Computed values

Ag4Li (I4/mmm) by r2SCAN => computed band gap 0.00 eV
HfLuO2P (P3m1), temperature: 300 by Boltzmann equation in r²SCAN+rVV10 => mean lattice thermal conductivity in r2SCAN with dispersion forces at 300 K 12.1 W/(m K), lattice thermal conductivity in its worst direction at 300 K by the Boltzmann equation in r2SCAN 11.58 W/(m K), ratio of the best direction's lattice thermal conductivity to the worst's at 300 K by the Boltzmann equation in r2SCAN 1.06, mean width of the phonons, as a share of their frequency, at 300 K by the Boltzmann equation in r2SCAN 1.46 %, share of the lattice thermal conductivity that is tunnelling between modes at 300 K by the Boltzmann equation in r2SCAN 1.16 %
KRuTa2Te3 (Pm) by r2SCAN => spin polarisation of the current, negative for the minority spin 0.00 %, lowest plasma frequency of any direction 0.33 eV, highest plasma frequency in r2SCAN 2.65 eV, resistivity times mean free path 48.5 10⁻¹⁶ Ω m², resistivity times mean free path, along the best axis 17.8 10⁻¹⁶ Ω m², resistivity times mean free path, along the worst axis 782.0 10⁻¹⁶ Ω m²
Ca2LaTe8Y5 (P4/mmm) by r²SCAN+rVV10 => ratio of the second-greatest to the greatest of the three principal plasma energies 1, share of sunlight that a flat surface absorbs 52 %, transmittance of daylight through a film 200 nm thick 10 %, plasmonic quality −ε1/ε2 at 555 nm 0.00, reflectance at 555 nm 7 %, contrast of the reflectance between polarisations at 555 nm 0 points
Bi3ClS4 (C2/m) by r2SCAN => static dielectric constant 32.3
O2Zr5 (C2/c) by anisotropic Eliashberg theory in r²SCAN => superconducting temperature by anisotropic Eliashberg theory in r2SCAN 0.0 K
CuO2Rb (Pmmm) by r²SCAN+U => net magnetic moment 0.00 μB/atom
GeSi5TaW2 (C2) by r2SCAN => shear modulus 159 GPa, Young's modulus 383 GPa